Task: estimate the PBEsol + Landauer transport result for the (111)-oriented CoSi2–Cl–CoSi2 sandwich with Si-terminated CaF2-structure leads and 8.2 interlayer atoms per nm² (stacking from bottom to top, close-packed rows parallel, leads aligned) (remark: the same calculation in r2SCAN missed its lab check on sharp joins of pure metals; an idealized interface; a lead's crystal is distorted beside the interface; a lower structure may exist).
Answer: RA 77.4 fΩ m² and G/A (Landauer) 0.01272 ×10¹⁵ S/m²

Q: What does optB86b-vdW on r²SCAN geometries give for dissolved Bi in tungsten silicide (I4/mmm) (Δμi ≤ 0 and vacancy E_f ≥ 0 as the only bounds on the rich limits, no limits from other compounds) (remark: the same calculation in r2SCAN missed its lab check; may not be converged with the cell's size; this route is in doubt)?
A: The activation energy for Si-vacancy-mediated diffusion at equilibrium under W-rich conditions, referenced to the most stable site is 1.33 eV and the Si-rich equilibrium activation enthalpy of diffusion via V_Si, with its most stable site as the zero of energy is 1.79 eV.

Q: What does r²SCAN with half a core hole give for an O atom (neighbours Ga at 1.83 Å (which has 4 O), Ga at 1.84 Å (4 O), Zn at 2.02 Å (4 O)) in amorphous Ga-Zn oxide (Ga:Zn = 2:1) (defect-free, quenched sample 7, 1 eV broadening, energy scale calibrated to ZnO's measured peak) (remark: such values missed their lab check; a learned potential made the glass)?
A: The photon energy at which the O K-edge absorption cross section first reaches 0.25 Mb is 532.84 eV, the center of gravity of the O K-edge absorption from 528 to 548 eV is 539.10 eV and the energy position E_max of the only O K-edge XAS maximum is 536.1 eV.

Task: estimate the r²SCAN+rVV10 result for the band of the in-plane vibration of H bonded to three Ru (the higher in wavenumber of 2 such; one mode per cell) at the reacting site after the step SiHMe3 → SiMe3* + H* on bare Ru(0001) surface (cell area 1.0 nm²) (remark: not checked against measurements; the product may have lower forms).
Answer: out-of-plane IR intensity per cell 3.5 km/mol

Q: What does r2SCAN meta-GGA give for Ag on Ir's site in amorphous Ir45Ta55 (mean over sites) (remark: not checked against measurements; a learned potential made the glass; only 2 sites gave a value; sites were chosen for an easy hop of the host's atom)?
A: The binding energy with an adjacent iridium vacancy, positive when binding is favorable is 0.01 eV and the Em (hop into adjacent Ir vacancy) is 0.71 eV.

Task: estimate the r²SCAN on HSE06 geometries result for Al on Ti's site next to Y on Ti's site in anatase TiO2 (I41/amd) (charge -1, spin 1/2, about Cs symmetry, nucleus: O with 3 Ti at 1.92 to 2.00 Å, 2.69 Å from the atom with the most spin, mean of 2 alike) (remark: this charge is never the stable one; in a test radical the isotropic part was over 25% off the all-electron value).
Answer: isotropic hyperfine interaction with the oxygen-17 nucleus -10.9 MHz and electron–nuclear dipolar coupling constant T for ¹⁷O (A∥ = A_iso + 2T) -7.24 MHz

Task: estimate the DD-RSH-CAM result for substitutional As on the O site in bixbyite diindium trioxide (remark: the carriers may be the host's own; a charge may not be stable; a further charge may be stable; this method missed its lab check).
Answer: highest stable charge q 7 e

Q: What does HSE06 hybrid DFT give for C on Si's site next to interstitial K in alpha-quartz SiO2 (P3221) (charge 0, spin 1/2, about C1 symmetry, nucleus: Si with 4 O at 1.60 to 1.62 Å, 2.86 Å from the atom with the most spin) (remark: the isotropic part lacks core polarization)?
A: The ²⁹Si principal hyperfine coupling constant (smallest in magnitude) is -37.3 MHz, the middle principal silicon-29 HFC value by magnitude is -37.5 MHz and the ²⁹Si HF tensor principal value Aii (largest in magnitude) is -47.1 MHz.

Task: estimate the HSE06 hybrid DFT result for C on N's site next to Zr on Al's site in wurtzite AlN (P63mc) (charge -1, spin 1/2, about Cs symmetry, nucleus: Zr with 4 N at 2.09 to 2.78 Å and 1 C at 2.14 Å, part of the defect and with the most spin).
Answer: local spin population from Voronoi analysis 0.489 electrons, l = 0 projected spin population in the atom's PAW sphere 0.034 electrons, site-projected net spin of p character (PAW sphere) -0.002 electrons, d-projected spin magnetization within the atom's PAW sphere 0.333 electrons and atomic f spin population ρf (PAW sphere) 0.001 electrons

Q: What does PBEsol on r²SCAN geometries give for an excess K atom in non-crystalline TaB2 (optimized from starting points in the largest free-volume pockets, avg. over sites) (remark: not checked against measurements; a learned potential made the glass)?
A: The heat of solution relative to bulk K is 4.90 eV.

Task: estimate the RPBE on r²SCAN geometries result for substitutional Ge on the N site in niobium(III) nitride (P-6m2) (remark: not checked against measurements).
Answer: solution energy of Ge relative to bulk Ge and N2 5.74 eV

Task: estimate the rev-vdW-DF2//r²SCAN+rVV10 result for a neutral B atom on Ga's site in clean GaAs(111)A-2×2 (1.66 nm² cell) (remark: r2SCAN+rVV10 missed its lab check).
Answer: E_seg from atomic layer 5 to the outermost atomic layer (negative if favourable) 0.05 eV and segregation energy from the fifth to the third atomic layer (negative if favorable) -0.14 eV